First-principles data

compound & case & functional & remark & result \\
\hline
amorphous InGaZnO4 & 10 O atoms (those within 4 Å of the defect) at an O vacancy (charge +2; the missing O was bonded to 1 In, 1 Ga and 1 Zn; nearest metals In at 1.7 Å, Zn at 2.1 Å, Zn at 3.0 Å, Ga at 3.1 Å and Ga at 3.4 Å) & r2SCAN & not checked against measurements; a learned potential made the glass; includes a lasting rearrangement of the glass; without the cell's charged background, about 0.2 eV higher per unit of positive charge & mean initial-state O 1s binding-energy shift (relative to the same atoms without the defect) -0.10 eV \\
amorphous oxide with a metal composition of In:Ga:Zn = 1:2:1 & 13 O atoms (those within 4 Å of the defect) at an O vacancy (charge 0; the missing O was bonded to 1 Ga and 3 Zn; nearest metals Zn at 1.5 Å, Zn at 1.6 Å, Zn at 1.6 Å, Ga at 2.7 Å and In at 3.5 Å) & r2SCAN & not checked against measurements; a learned potential made the glass & mean initial-state O 1s binding-energy shift (relative to the same atoms without the defect) 0.02 eV \\
non-crystalline In-Zn oxide of metal composition In:Zn = 5:1 & 11 O atoms (those within 4 Å of the defect) at an O vacancy (charge +2; the missing O was bonded to 4 In; nearest metals In at 2.3 Å, In at 2.5 Å, In at 2.6 Å, In at 2.7 Å and Zn at 3.2 Å) & r2SCAN & not checked against measurements; a learned potential made the glass; without the cell's charged background, about 0.2 eV higher per unit of positive charge & mean initial-state O 1s binding-energy shift (relative to the same atoms without the defect) -0.01 eV \\
Al2O3 on Ge(001) & model's 7 O atoms bonded to two Al and one Ge in the amorphous Al2O3 in a stack & PBEsol on HSE06 geometries & atoms' shifts narrowly missed their lab check; one small model of the interface & mean initial-state O 1s binding-energy shift (relative to the mean line inside the amorphous Al2O3) 0.69 eV; lowest initial-state O 1s binding-energy shift (relative to the mean line inside the amorphous Al2O3) -0.18 eV; highest initial-state O 1s binding-energy shift (relative to the mean line inside the amorphous Al2O3) 1.22 eV \\
non-crystalline In-Ga oxide of metal composition In:Ga = 3:1 & 12 O atoms (those within 4 Å of the defect) at an O vacancy holding one H (charge -1; as H on metal; the missing O was bonded to 1 In and 2 Ga; nearest metals Ga at 1.7 Å, Ga at 1.9 Å, In at 2.0 Å, In at 3.2 Å and Ga at 3.2 Å) & r2SCAN & not checked against measurements; a learned potential made the glass; it may ionize in a larger cell; metals trap two of the electrons, and in HSE06 such forms are almost never as stable as charge +1; without the cell's charged background, about 0.2 eV higher per unit of positive charge & mean initial-state O 1s binding-energy shift (relative to the same atoms without the defect) -0.13 eV \\
amorphous HfO$_2$/amorphous InGaZnO$_4$ heterostructure & model's 2 O atoms bonded to one Hf, one In and one Zn in the amorphous InGaZnO4 in a stack & PBEsol on HSE06 geometries & atoms' shifts narrowly missed their lab check; one small model of the interface & mean initial-state O 1s binding-energy shift (relative to the mean line inside the amorphous InGaZnO4) -0.65 eV; lowest initial-state O 1s binding-energy shift (relative to the mean line inside the amorphous InGaZnO4) -0.78 eV; highest initial-state O 1s binding-energy shift (relative to the mean line inside the amorphous InGaZnO4) -0.52 eV \\
amorphous oxide with a metal composition of In:Ga:Zn = 5:1:3 & 13 O atoms (those within 4 Å of the defect) at an O vacancy (charge 0; the missing O was bonded to 1 Ga and 2 Zn; nearest metals Ga at 1.6 Å, Zn at 1.7 Å, Zn at 1.7 Å, Zn at 3.0 Å and Zn at 3.2 Å) & r2SCAN & not checked against measurements; a learned potential made the glass & mean initial-state O 1s binding-energy shift (relative to the same atoms without the defect) -0.02 eV \\
amorphous oxide with a metal composition of In:Ga:Zn = 1:1:4 & 11 O atoms (those within 4 Å of the defect) at an O vacancy (charge 0; the missing O was bonded to 1 Ga and 3 Zn; nearest metals Zn at 1.5 Å, Ga at 1.6 Å, Zn at 2.2 Å, Zn at 2.6 Å and Zn at 2.8 Å) & r2SCAN & not checked against measurements; a learned potential made the glass; includes a lasting rearrangement of the glass & mean initial-state O 1s binding-energy shift (relative to the same atoms without the defect) 0.04 eV \\
amorphous oxide with a metal composition of In:Ga:Zn = 2:2:1 & 12 O atoms (those within 4 Å of the defect) at interstitial H (charge -1; as H on metal; nearest metals In at 1.8 Å, In at 1.9 Å, Ga at 2.7 Å, Ga at 3.2 Å and In at 3.4 Å) & r2SCAN & not checked against measurements; a learned potential made the glass; usually not the lowest form at this charge; without the cell's charged background, about 0.2 eV higher per unit of positive charge & mean initial-state O 1s binding-energy shift (relative to the same atoms without the defect) -0.22 eV \\
non-crystalline HfO$_2$ on top of a single WS$_2$ monolayer & model's 25 O atoms bonded to four Hf in the amorphous HfO2 in a stack & PBEsol on HSE06+D3(BJ) geometries & atoms' shifts narrowly missed their lab check; one small model of the interface & mean initial-state O 1s binding-energy shift (relative to the mean line inside the amorphous HfO2) 0.13 eV; lowest initial-state O 1s binding-energy shift (relative to the mean line inside the amorphous HfO2) -0.23 eV; highest initial-state O 1s binding-energy shift (relative to the mean line inside the amorphous HfO2) 0.57 eV \\
non-crystalline In-Ga oxide of metal composition In:Ga = 1:2 & 11 O atoms (those within 4 Å of the defect) at an O vacancy (charge 0; the missing O was bonded to 4 Ga; nearest metals Ga at 1.8 Å, Ga at 2.1 Å, Ga at 2.3 Å, Ga at 2.3 Å and Ga at 3.2 Å) & r2SCAN & not checked against measurements; a learned potential made the glass & mean initial-state O 1s binding-energy shift (relative to the same atoms without the defect) 0.11 eV \\
amorphous oxide with a metal composition of In:Ga:Zn = 3:1:2 & 13 O atoms (those within 4 Å of the defect) at an O vacancy (charge +2; the missing O was bonded to 3 In and 1 Zn; nearest metals Zn at 1.9 Å, In at 1.9 Å, In at 2.6 Å, In at 2.9 Å and In at 3.0 Å) & r2SCAN & not checked against measurements; a learned potential made the glass; without the cell's charged background, about 0.2 eV higher per unit of positive charge & mean initial-state O 1s binding-energy shift (relative to the same atoms without the defect) -0.05 eV \\